Task: estimate the PBEsol result for the Mn solute atom at the (111) surface of metallic rhodium (space group Fm-3m, #225) (fcc-site adsorption of atomic Mn on the terrace, line density 1 per 8.0 Å of step, non-reconstructed (332) vicinal face with close-packed B steps (triangular risers), 12.3 Å terrace width).
Answer: height above the unrelaxed terrace 1.85 Å and shortest Mn-Rh distance 2.46 Å